Q: What does ωB97M-V/SMD//B3LYP-D4 give for OH⁻-induced splitting of SiH2(OH)-Ge(SiH3)3 (SiGe model cluster) at its Si–Ge bond under aqueous conditions (1 M etchant, +3 explicit H2O, direct reaction, no adduct formed) (remark: this method missed its lab check)?
A: The Gibbs free energy of the reactant complex relative to the separated reactants at 25 °C is -15.8 kJ mol⁻¹, the TS1 Gibbs energy at 25 °C referenced to the separated reactants (silicon–oxygen bond formation, silicon–germanium bond cleavage and hydrogen transfer) is 45.6 kJ mol⁻¹, the Gibbs free energy change from the separated reactants to the bond-cleaved intermediate bearing a new group on the central atom at 25 °C is -62.3 kJ mol⁻¹, the Gibbs free energy change from the isolated reactants to the second transition state (hydrogen transfer) at 25 °C is -23.8 kJ mol⁻¹ and the product-complex free energy at 25 °C, referenced to the free reactants is -81.1 kJ mol⁻¹.

Task: estimate the r2SCAN with HSE06 band edges result for an interstitial C atom in quartz-type germanium dioxide (remark: a further charge may be stable; a lower state may be missing).
Answer: highest stable charge state 4 e and lowest stable net charge 0.00 e

Task: estimate the HISS result for N on O's site in amorphous Ga2O3 (at an O site originally bonded to Ga at 1.83 Å, Ga at 1.93 Å, Ga at 1.95 Å) (remark: a learned potential made the glass; not checked against measurements, and a related check on crystals missed; a single hole may be bound too weakly; one site in one model).
Answer: effective U of the defect -0.18 eV

Task: estimate the PBE0-D3(BJ)//ωB97X-D3(BJ) result for gaseous CFClBr2 (name: dibromochlorofluoromethane).
Answer: VIE 10.44 eV